Formula  System  Functional  Remark  log10 uptake rate on Ru(0001) minus log10 uptake rate on SiO$_{2}$ at 150 °C  log10 uptake rate on Ru(0001) minus log10 uptake rate on SiO$_{2}$ at 250 °C  log10 uptake rate on Ru(0001) minus log10 uptake rate on SiO$_{2}$ at 350 °C
bare ruthenium(0001) versus amorphous SiO$_{2}$, OH coverage 4.1 nm⁻²  initial uptake of dicarbonyl(cyclopentadienyl)(ethyl)ruthenium after the inhibitor aniline (100 Pa; a full layer wherever it stays), precursor pressure at the surface 10 Pa  transition-state theory on rev-vdW-DF2//r2SCAN+rVV10 (no better than guessing on published processes)  this method missed its lab check on sticking probabilities; first steps on ideal surfaces, not a film's selectivity; one patch of a glass that a learned potential made; the slab has a lower form; this approach missed its lab check on selectivity; uptake on Ru(0001) may be too high; uptake on SiO2 is rough  6.7  6.4  6.2